Computed values

We ran DFT-r2SCAN on CaYCo4P4 (P4/mmm) and found that its N(EF) is 0.37 per eV per atom.